DFT results

Compound, Symmetry, System, Functional, Remark, Electron band mass [m_e]
tetragonal francium nickel hydride Fr2NiH4, I4/mmm, external pressure of 3 GPa, DFT-PBEsol, -, 0.43
trigonal In2Ga2STe3, P3m1, -, r²SCAN+D3(BJ), -, 0.13
tetragonal cesium tantalum niobium nitride Cs4TaNb3N8, P-4, -, DFT-PBEsol, -, 0.43
monoclinic C6H7NTe3, P21/m, -, r²SCAN+D3(BJ), doubtful: the gap is so narrow that the bands may be inverted, 1.93
monoclinic C12H30I4N2, C2/m, -, DFT-PBEsol, doubtful, 2.09
ZnAc2O4, I4/mmm, -1% biaxial strain in the (001) plane, DFT-r2SCAN, -, 0.49
monoclinic C2H2N6O4, P21/c, external pressure of 4 GPa, r²SCAN+rVV10, doubtful, 5.06
C5H5Cl3Ti, P21/m, at 1 GPa, rVV10, doubtful, 4.01